Simulation summary

Q: What does r²SCAN give for Ba3InBi3 (Cmcm, orthorhombic) (non-spin-polarized)?
A: The E_f is -0.98 eV atom⁻¹.

Task: estimate the r²SCAN+rVV10 result for Mg4Si2O7(OH)2·H2O (Cm, monoclinic).
Answer: E_f -2.45 eV atom⁻¹